{"compound": "rhombohedral ordered AlP0.5As0.5(11-20) surface", "space_group": "R3m", "system": "15.8 Å film", "method": "RPBE", "theoretical lowest direct bandgap [eV]": 1.547}
{"compound": "orthorhombic B4Co4NiPt3", "space_group": "Amm2", "method": "GGA-PBEsol", "remark": "doubtful: the cell and its end members may not have kept one structure", "energy relative to the composition-weighted average of CoNiB and CoPtB in their Fmmm forms [meV per atom]": -31.19}
{"compound": "TiSn2Se6", "space_group": "C2/m", "system": "sheet, 1 layer", "method": "PBE+D3(BJ)", "average DOS within approximately ±0.2 eV of the Fermi level [states/eV per atom]": 0.245}
{"compound": "rhombohedral Br5Cl3Cs12O2", "space_group": "R32", "method": "r²SCAN", "electron effective mass [m_e]": 0.40}
{"compound": "orthorhombic AlAsIn3P3", "space_group": "Aem2", "method": "DFT-LDA", "remark": "doubtful: it includes the strain energy of another functional's geometry", "formation energy from the elements [eV/atom]": -0.30}
{"compound": "rhombohedral In2N5Y3", "space_group": "R-3m", "system": "Pb_In, 1 in 6", "method": "DFT-LDA", "theoretical largest energy gap near the Fermi level [eV]": 0.553, "theoretical energy gap between occupied and unoccupied states [eV]": 0.000}
{"compound": "GeSiO4", "space_group": "I-4", "method": "GGA-PBE", "unit cell dimension a [Å]": 5.047, "c [Å]": 7.506}
{"compound": "tetragonal AsGa4P2Sb", "space_group": "I-4", "method": "r2SCAN+D3(BJ)-ATM", "remark": "doubtful", "static dielectric constant": 13.1}
{"compound": "CrGeTe3", "system": "Al_Cr in a sheet, 25% Al", "method": "HSEsol", "theoretical largest energy gap near the Fermi level [eV]": 1.177, "theoretical energy gap between occupied and unoccupied states [eV]": 1.177, "total spin moment per cell [μ_B]": 9, "largest single-site spin moment (m_max) [μ_B]": 3.380}
{"compound": "monoclinic ordered Ga0.5Al1.5O3", "space_group": "Pm", "method": "PBE+D3(BJ)", "remark": "doubtful: it includes the strain energy of another functional's geometry", "formation energy from the elements [eV/atom]": -2.58}
{"compound": "orthorhombic GeSeSnTe", "space_group": "Pmc21", "system": "sheet, 3 layers", "method": "rVV10", "remark": "doubtful", "E_vac − E_VBM [eV]": 4.34}
{"compound": "monoclinic tantalum diarsenide(001) surface", "space_group": "C2/m", "system": "13.5 Å film", "method": "MACE-MPA-0+D3(BJ) (machine-learned potential)", "surface energy γ [J m⁻²]": 2.34}
{"compound": "rhombohedral GeLi2O6W", "space_group": "R-3", "method": "GGA-PBE", "directional harmonic mean hole mass ⟨1/mh*⟩⁻¹ [m_e]": 2.282, "Hill shear modulus [GPa]": 108.3, "modulus of elasticity (Hill average) [GPa]": 265.3, "C11 [GPa]": 288.3, "C12 [GPa]": 66.36}
{"compound": "tetragonal Ag4BrClI2", "space_group": "I4mm", "method": "PBEsol+D3(BJ)", "electron effective mass [m_e]": 0.19}
{"compound": "trigonal lanthanum yttriate", "space_group": "P-3m1", "system": "N_O (next to 4 Y), 5.56% N", "method": "r²SCAN", "theoretical largest energy gap near the Fermi level [eV]": 3.094, "theoretical energy gap between occupied and unoccupied states [eV]": 1.032}
{"compound": "monoclinic Mo3Nb2(010) surface", "space_group": "C2/m", "system": "13.5 Å film", "method": "optB88-vdW", "average DOS within approximately ±0.2 eV of the Fermi level [states/eV per atom]": 0.775}
{"compound": "monoclinic Cd4SSe4Zn", "space_group": "Cm", "method": "PW91", "directional harmonic mean hole mass ⟨1/mh*⟩⁻¹ [m_e]": 0.193, "energy relative to the composition-weighted average of Cd4ZnS5 and Cd4ZnSe5 in their Cm forms [meV per atom]": 6.154}
{"compound": "AlB2-type hafnium diboride", "space_group": "P6/mmm", "system": "Al_B, under +1.6% of biaxial strain in the (0001) plane, 1 in 16", "method": "GGA-PBE", "remark": "doubtful: it includes the strain energy of another functional's geometry", "substitution energy [eV]": 3.72}
{"compound": "calcium subnitride", "system": "(11-20) film, about 9 Å thick, with Ba for the outermost Ca", "method": "r2SCAN+rVV10", "work function Φ [eV]": 2.25}
{"compound": "monoclinic BrCl2In4N3", "space_group": "Cm", "method": "MACE-MPA-0 (machine-learned potential)", "remark": "doubtful: it relaxed to a cell whose proportions differ from the given one's by over 8%", "transverse acoustic velocity vT in polycrystalline form [km s⁻¹]": 1.488, "θD from the mean sound velocity [K]": 173.5}
{"compound": "tetragonal Ga3Ru(100) surface", "space_group": "P42/mnm", "system": "12.8 Å film", "method": "DFT-LDA", "work function Φ [eV]": 4.50}
{"compound": "Ni2AuAlSb2", "space_group": "R3m", "system": "(11-20) surface, 8.3 Å film", "method": "DFT-LDA", "work function Φ [eV]": 4.77}
{"compound": "CdI2-type MgI2", "space_group": "P-3m1", "system": "sheet, 4 layers", "method": "HSE06@PBE", "theoretical energy gap [eV]": 4.56}
{"compound": "orthorhombic Al4NbO16Ta3", "space_group": "Immm", "method": "GGA-PBE", "remark": "doubtful: it includes the strain energy of another functional's geometry", "energy relative to the composition-weighted average of AlNbO4 and AlTaO4 in their Cmmm forms [meV per atom]": -0.113}
{"compound": "cubic Br6Cd2CsRb", "space_group": "Fm-3m", "method": "PBE+D3(BJ)", "electron effective mass [m_e]": 0.15}
{"compound": "monoclinic ordered CdTe0.375Se0.625", "space_group": "Cm", "method": "GGA-PBE", "formation energy from the elements [eV/atom]": -0.56}
{"compound": "trigonal Al10MoNb", "space_group": "P312", "method": "r²SCAN", "average DOS within approximately ±0.4 eV of the Fermi level [states/eV per atom]": 0.372}
{"compound": "tetragonal dinickel boride", "space_group": "I4/mcm", "system": "B_i^{0}, 24-atom cell", "method": "GGA-PBE", "average DOS within approximately ±0.4 eV of the Fermi level [states/eV per atom]": 0.479}
{"compound": "monoclinic ordered Hf0.5Zr0.5O2(010) surface", "space_group": "Pc", "system": "10.1 Å film", "method": "HSE06@PBE", "E_vac − E_VBM [eV]": 8.21}
{"compound": "orthorhombic ClCsO3(100) surface", "space_group": "Pmn21", "system": "9.8 Å film", "method": "HSE06@PBE", "CBM depth below vacuum [eV]": 0.84}
{"compound": "rhombohedral CSTiZr", "space_group": "R3m", "method": "PET-MAD-S 1.6 (machine-learned potential)", "min. optical phonon freq. at Γ (imag. as negative) [1/cm]": 195.0}
{"compound": "Ca3Ag3AsP2", "space_group": "P3", "method": "GGA-PBEsol", "unit cell dimension a [Å]": 6.993, "c [Å]": 4.180}